Calculated properties

Cr3Se3Br2Cl in P31m; r²SCAN+rVV10; magnetic moment: 1.00 μB per atom
Ca2CrSnO6 in P2_1/c; PBE; enthalpy of formation: -2.27 eV atom⁻¹
ordered In0.75Al0.25N in P2_1; r²SCAN; magnetic moment: 0.00 μB per atom
MgPtCd4 in F-43m; r²SCAN; volume: 19.6 Å³/atom